DFT results

## Mg4PtAu3 in P4/mmm
DFT-r2SCAN results
enthalpy of formation: -0.68 eV/atom

## Zr8O2N3 in C2/m
DFT-r2SCAN results
enthalpy of formation: -1.80 eV/atom

## Ge3Se4Sr in Pm, monoclinic
r2SCAN+rVV10 results
enthalpy of formation: -0.72 eV/atom

## LiSrAsS3 in P21/c
DFT-r2SCAN results
enthalpy of formation: -1.30 eV/atom

## AlBa3Pd3 in Cmcm, orthorhombic
DFT-r2SCAN results
enthalpy of formation: -0.58 eV/atom

## IrPt3Te8 in C2/m, monoclinic
r2SCAN+rVV10 results
enthalpy of formation: -0.42 eV/atom

## Ga2PdPt5 in Pbam, orthorhombic
DFT-r2SCAN results
enthalpy of formation: -0.46 eV/atom

## C16H16BrNO2 in P-1, triclinic
r2SCAN+rVV10 results
enthalpy of formation: -0.10 eV/atom

## H6SSi2 in Pbcn, orthorhombic
r2SCAN+rVV10 results
enthalpy of formation: -0.14 eV/atom

## GeRb4Se4 in P4_2/nmc, tetragonal
r2SCAN+rVV10 results
enthalpy of formation: -1.17 eV/atom

## SrTe2Tl2 in R-3m, rhombohedral
r2SCAN+rVV10 results
enthalpy of formation: -0.99 eV/atom

## Ag6BrF7 in R3, rhombohedral
DFT-r2SCAN results
enthalpy of formation: -1.10 eV/atom

## CuPSe4Tl2 in I-4, tetragonal
r2SCAN+rVV10 results
enthalpy of formation: -0.30 eV/atom

## Y5PtS4 in I4/mmm
DFT-r2SCAN results
enthalpy of formation: -2.06 eV/atom

## CoCuPd2 in P4/mmm, tetragonal
DFT-r2SCAN results
enthalpy of formation: -0.03 eV/atom

## Ca2ZnGa4Al3 in P-4m2
DFT-r2SCAN results
enthalpy of formation: -0.38 eV/atom

## CdSb in Pbca
r2SCAN+rVV10 results
enthalpy of formation: -0.08 eV/atom
experimental value: formation enthalpy -14.4 kJ/mol (298 K)

## GaLi2Ni3O8 in C2/m, monoclinic
r2SCAN+U results
enthalpy of formation: -1.44 eV/atom

## Eu3HgO in Pm-3m, cubic
r2SCAN+rVV10 results
enthalpy of formation: -1.50 eV/atom

## Cu2Na2Te4U in C2/m, monoclinic
r2SCAN+rVV10 results
enthalpy of formation: -0.76 eV/atom

## CaCd4O5 in I4/m, tetragonal
DFT-r2SCAN results
enthalpy of formation: -1.66 eV/atom

## AuNa3O6Zn2 in C2/m, monoclinic
DFT-r2SCAN results
enthalpy of formation: -1.29 eV/atom

## Ni7Ta in P-6m2, hexagonal
DFT-r2SCAN results
enthalpy of formation: -0.09 eV/atom

## CoF6GaTl in C2, monoclinic
r2SCAN+U results
enthalpy of formation: -2.53 eV/atom

## Cl8Pb2TlY in P2/m, monoclinic
r2SCAN+rVV10 results
enthalpy of formation: -1.78 eV/atom

## CuNi5Te8 in F-43m
DFT-r2SCAN results
enthalpy of formation: -0.20 eV/atom

## AgCu2Pd3 in P4/mmm, tetragonal
DFT-r2SCAN results
enthalpy of formation: -0.09 eV/atom

## CsHgSbTe3 in Cmc21
r2SCAN+rVV10 results
enthalpy of formation: -0.51 eV/atom

## N5Nd4Pr in I4, tetragonal
DFT-r2SCAN results
enthalpy of formation: -1.57 eV/atom

## AsMoTi in P-62m, hexagonal
DFT-r2SCAN results
enthalpy of formation: -0.67 eV/atom

## C16H16Au2Cl4CuN10 in C2/m, monoclinic
r2SCAN+rVV10 results
enthalpy of formation: 0.04 eV/atom

## AgO8Ta3 in Ibam, orthorhombic
DFT-r2SCAN results
enthalpy of formation: -2.73 eV/atom